First-principles data

[r2SCAN] Cu5Sb4Te5 in Imm2, (100) surface: work function = 4.54 eV
[r2SCAN] ordered SrZr0.5Ti0.5N2 in P4/nmm, (100) surface: surface energy = 1.18 J/m2
[r2SCAN+rVV10] Ga12La5Ba3 in P-6m2: largest atomic moment = 0.09 μB, magnetisation = 0.03 T, size of the spin polarisation at Fermi level = 2 %
[the study of adsorption in HSE06 (starting from r2SCAN's structures)] MgTi3N4 in Pm-3m, (100) surface (remark: on one of two sides that nearly tie): adsorption energy of O by HSE06 = -0.02 eV
[HSE06] TaMoO4 in Pbcn: calculated band gap = 2.32 eV
[r2SCAN+D4] Mo3AlSi2ON8H3 in Cm: density = 4.75 g/cm³, energy above competing phases = 48 meV/atom
[r2SCAN] Al2RhMn in I4/mmm: calculated band gap = 0.00 eV
[r2SCAN] Al4CuFe3 in P4/mmm: density = 5.49 g/cm³, energy above competing phases = 29 meV/atom, cohesive energy = 4.25 eV/atom, states at Fermi level = 0.31 per eV per atom
[HSE06+D3] InNHF in Pca21: volume = 11.1 Å³/atom
[HSE06] ordered CaCd0.75Zn0.25Hf2O6 in Pmc21: calculated band gap = 4.94 eV
[r2SCAN] Ir2LaB2 in Fddd: shear modulus = 59 GPa, Young's modulus = 161 GPa
[r2SCAN+U] AuMn2LaTe2O12 in C2/c, (001) surface: adsorption energy of H2O on a metal or metalloid ion = -1.24 eV, adsorption energy of NH3 on a metal or metalloid ion = -1.97 eV, adsorption energy of H2O on a metal or metalloid ion less that of NH3 = 0.73 eV
[HSE06] Si2B2O7 in P21/c: calculated least direct gap = 8.52 eV
[LDA] La5Sc in Cmcm, (021) surface: work function = 3.21 eV
[r2SCAN+rVV10] ZnRbSb in P63/mmc: magnetic moment = 0.00 μB/atom
[r2SCAN] Sc2Mg3N4 in P-3m1: formation energy = -1.22 eV/atom
[r2SCAN] PtFe3 in Pm-3n, (321) surface: work function = 4.25 eV
[r2SCAN] Co3ZnN in Pm-3m: formation energy = -0.05 eV/atom
[G0W0@r2SCAN (with r2SCAN's spin-orbit coupling added)] hawleyite (CdS): calculated least direct gap by G0W0 with spin-orbit coupling = 2.31 eV, calculated excess of the least direct gap over the band gap by G0W0 with spin-orbit coupling = 0.00 eV
[r2SCAN] AgTiGe2 in P-1: bulk modulus = 107 GPa
[r2SCAN+D4] B3ON2F in Pnma: calculated least direct gap = 5.87 eV
[r2SCAN] Ni2LaP2 in I4/mmm, (001) surface, treated as non-magnetic: surface energy = 1.21 J/m2
[the study of adsorption in HSE06+D4 (starting from r2SCAN's structures)] zinc-blende GaAs in F-43m, (110) surface: adsorption energy of H by HSE06+D4 = 0.70 eV
[r2SCAN] V2Al6ScBe2CsO18 in R-3m: magnetic moment = 0.00 μB/atom
[r2SCAN+rVV10] Sn2Cd3TeI4Br4 in P-3m1: volume = 33.1 Å³/atom
[r2SCAN] Zr21Lu6C26 in Fm-3m: volume = 13.6 Å³/atom
[r2SCAN] Ti8N7 in P4332, Cu at infinite dilution: heat of solution of Cu = 2.83 eV, heat of solution of Cu at saturation = 2.83 eV, change of volume by one atom of Cu = 0.2 Å³, excess of the heat at saturation over that from the element = 0.00 eV
[an optimally tuned hybrid (PBE-based)] Bi2O3 in P42/n: tuned share of exact exchange at short range = 18.4 %, spread of the Wannier function that it's tuned on = 1.44 Å²
[RPBE] ThSiO in Cmcm, (021) surface: adsorption energy of N by RPBE = -0.83 eV
[PBEsol] CrB-type WB, (111) surface: surface energy = 2.60 J/m2
[HSE06] Hg12Sr3TeS14 in C2: calculated band gap with spin-orbit coupling = 2.08 eV
[r2SCAN+rVV10] Al2MgTe4 in I-4, (100) surface: ionization potential = 5.65 eV